Calculated properties

BaPd$_2$P$_4$ (space group I4/mmm), O$_{\mathrm{P}}$, 1 in every 16 substituted; PBEsol; ΔE$_{sub}$ -0.42 eV
AsP$_2$S$_6$ (space group P$\bar{3}$1m); r2SCAN+rVV10; calculated E$_g$ 0.00 eV